DFT results

r2SCAN run on Be2PCl (space group Cc, monoclinic) finished: net magnetization = 0.00 μ_B/atom
r2SCAN+rVV10 run on HgCs2GeTe4 (space group Fddd, orthorhombic) finished: net magnetization = 0.00 μ_B/atom
r2SCAN run on Nb2Ti2C3N (space group R-3m, rhombohedral) finished: net magnetization = 0.00 μ_B/atom
r2SCAN+U run on KDy2CuO4 (space group P2/m) (remark: 4f moments left out) finished: net magnetization = 0.00 μ_B/atom
r2SCAN+U run on Ba3WO6 (space group P-1) finished: net magnetization = 0.00 μ_B/atom
r2SCAN+rVV10 run on Al6Sb4Te3 (space group Cc, monoclinic) finished: net magnetization = 0.00 μ_B/atom
r2SCAN+U run on Pt2TiO6 (space group Pbcn) finished: net magnetization = 0.00 μ_B/atom
r2SCAN run on Be2B2O5 (space group P21, monoclinic) finished: net magnetization = 0.00 μ_B/atom
r2SCAN+rVV10 run on PbSe2 (space group P-3m1, trigonal) finished: net magnetization = 0.00 μ_B/atom
r2SCAN run on Au2AgPd2 (space group Cmmm, orthorhombic) finished: net magnetization = 0.00 μ_B/atom
MS2 run on Ti2Al2BiY2KO12 (space group P1, triclinic) finished: net magnetization = 0.00 μ_B/atom
r2SCAN run on SnIBr (space group Pnma, orthorhombic) finished: net magnetization = 0.00 μ_B/atom